At the r2SCAN meta-GGA level, orthorhombic zinc metavanadate (ZnV2O6) [Amm2] shows a heat of formation of -2.25 eV/atom.
According to r2SCAN meta-GGA, orthorhombic Ca2Co2Ir3B4 [Fmmm] has a heat of formation of -0.51 eV/atom.
According to r2SCAN meta-GGA, Ba2Mg12Ga7 [P-3] has a heat of formation of -0.24 eV/atom.
According to r2SCAN meta-GGA, orthorhombic ordered TiGa1.5Al0.5 [Cmmm] has a heat of formation of -0.48 eV/atom.
At the r²SCAN+rVV10 level, trigonal (NH4)2SnF6 [P-3m1] shows a heat of formation of -1.55 eV/atom.
At the r2SCAN meta-GGA level, cubic Au4InBi [F-43m] shows a heat of formation of -0.01 eV/atom.
At the r2SCAN meta-GGA level, Hf2Pd2GaSb [I-42d] shows a heat of formation of -0.77 eV/atom.
At the r2SCAN meta-GGA level, hexagonal Y3RhPtIn3Ge [P-6] shows a heat of formation of -0.97 eV/atom.
According to r²SCAN+rVV10, orthorhombic SrYAgTeSe2 [Cmcm] has a heat of formation of -1.61 eV/atom.
According to r2SCAN meta-GGA, Sc2CuGa2 [C2/m] has a heat of formation of -0.60 eV/atom.
According to r2SCAN meta-GGA, orthorhombic Lu2Ni2Al [Immm] has a heat of formation of -0.58 eV/atom.
At the r2SCAN meta-GGA level, K2GaNpO6 [Fm-3m] shows a heat of formation of -2.35 eV/atom.
According to r2SCAN meta-GGA, tetragonal Ti2Ni2GeSb [I-42d] has a heat of formation of -0.64 eV/atom.
At the r²SCAN+rVV10 level, FeTa2Se5 [Cmcm] shows a heat of formation of -0.78 eV/atom.
According to r²SCAN+rVV10, monoclinic C6H16Cl2N2O3 [P2_1] has a heat of formation of -0.52 eV/atom.
According to r2SCAN meta-GGA, tetragonal Zr5Si3 [I4/mcm] has a heat of formation of -0.84 eV/atom. In the lab, Zr5Si3 (P63/mcm) shows a formation enthalpy of -613 kJ/mol.